The reaction Si-CH3 + NH3 → Si-NH2 + CH4 of one molecule with one Si-CH3 bond in organosilicate glass (SiCOH) with CH3/Si = 2/3 (Si₂₇C₁₈O₄₅H₅₄ model) (at one 1.83 Å Si–C linkage selected for a low-energy final state, target Si bonded to 3 O and 1 C, leaving C to 3 H and 1 Si, with Si–C–X angles of 110°, 111° and 113°) was studied in r²SCAN on r²SCAN+rVV10 geometries (remark: barely checked against measurements; the glass is a bond-switching model; probably about 0.2 eV too low, to judge by coupled cluster on molecules), where its TS energy (relative to the isolated molecule and bare glass) equals 2.15 eV and its barrier height from the molecule's lowest-energy configuration adjacent to the bond equals 2.20 eV.
Within LDA on r²SCAN geometries, glide on (111) with slip vector 1/2[11̄0] in AsB (No. 216) (shuffle plane, n-type with a carrier density of 10×10²⁰ cm⁻³) (remark: not checked against measurements) is found to have an unstable stacking energy, atoms relaxed laterally as well as along the fault normal of 2400 mJ/m².
Within PBEsol, layered hexagonal (held flat) Al0.83Sc0.17N with La on 12.5% of the cation sites (stress-free, one quasi-random Al34Sc8La6N48 cell) (remark: not checked against measurements) is found to have an energy difference from the wurtzite phase, E − E_wurtzite of 150.9 meV per formula unit.
Within transition-state theory on ωB97M-V//r²SCAN+rVV10, the reaction GeH2(g) + H* → GeH3* (insertion in a surface bond) at a surface Si atom on Si(110):H (A = 1.25 nm² per surface cell) (remark: not checked against measurements) is found to have a common logarithm of the rate constant in s⁻¹ for the adsorbed reactant to cross the barrier at 800 °C of 11.6 and a common logarithm of the rate constant in s⁻¹ for the adsorbed reactant to cross the barrier at 1000 °C of 11.8.
the 180° domain wall on (11-20) in wurtzite Al0.917La0.083N (the armchair inversion boundary, one random arrangement of 240 sites) was studied in r²SCAN+rVV10 (remark: not checked against measurements), where its DW energy equals 233 mJ/m² and its average domain wall migration barrier per unit area for a one-step advance of a flat wall equals 276 mJ/m².
Within PBEsol on HSE06 geometries, the Ti(Hf) defect in baddeleyite-type HfO₂ (charge +1, spin 1/2, about C1 symmetry, nucleus: Hf with 7 O at 2.03 to 2.23 Å, 2.23 Å from the atom with the most spin) (remark: hardly checked against measurements for such a metal; the isotropic part lacks core polarization) is found to have an isotropic component of the ¹⁷⁷Hf hyperfine tensor of -10.2 MHz and a ¹⁷⁷Hf anisotropic hyperfine parameter b (A∥ = a + 2b) of -0.28 MHz.
Within r²SCAN-D4//ωB97X-D3(BJ), the unimolecular gas-phase decomposition of SnCl₄(PH₃) to SnCl₄ + PH₃ (remark: not checked against measurements) is found to have a bond dissociation energy at 0 K of 0.13 eV.
Ni on Si's site in 4H-SiC (P63mc) (4H polytype, charge +1, spin 1/2, on the hexagonal site of Si, about Cs symmetry, nucleus: Si with 4 C at 1.87 to 1.89 Å, 3.13 Å from the atom with the most spin, mean of 2 alike) was studied in r²SCAN on HSE06 geometries, where its Voronoi atomic spin population ρ equals 0.014 electrons.